aluminum acetylacetonate species Al(acac)(CH3)2 on Mo(321), acac: acetylacetonate by rev-vdW-DF2 (remark: some starts fell apart, so it may be short-lived) -> d(Al_ads–Mo_surf), shortest 2.78 Å, d(C_ads–Mo_surf), shortest 2.29 Å, d(O_ads–Mo_surf), shortest 2.07 Å, longest Al–C bond in the adsorbed species 2.20 Å, d_max(C-C) within the adsorbate 1.51 Å, longest C–O bond in the adsorbed species 1.41 Å